Q: What does DFT-r2SCAN give for the (103) tetragonal CaNi$_2$P$_2$ surface (I4/mmm) (treated as non-magnetic)?
A: The surface energy per unit area is 1.0 J/m^2.

Q: What does r²SCAN+rVV10, against HSE06's band edges give for tin substituting for bismuth in tetragonal Al$_2$BiP (I$\bar{4}$2d)?
A: The donor level below the CBM is 1.44 eV, the acceptor CTL w.r.t. VBM is 0.41 eV and the trap depth of the deepest defect level, relative to the nearest band edge is 0.41 eV.